First-principles data

crystal; case; theory; remark; quadrupole coupling C_Q of ¹⁷O [MHz]; field-gradient asymmetry η
amorphous InGaZnO4 (cooled at 270 K/ps); "O atom (neighbours Zn at 1.91 Å (which has 4 O), Ga at 1.97 Å (5 O), In at 2.10 Å (5 O); 3.74 Å from the defect) at an O vacancy holding one H (charge -1; as H on metal; the missing O was bonded to 2 In and 2 Ga; nearest metals Ga at 2.1 Å, In at 2.4 Å, Ga at 2.4 Å, In at 2.8 Å and In at 3.2 Å)"; LAK on r2SCAN geometries; "such values missed their lab check; a learned potential made the glass; it may ionize in a larger cell; metals trap two of the electrons, and in HSE06 such forms are almost never as stable as charge +1; includes a lasting rearrangement of the glass"; 3.63; 0.17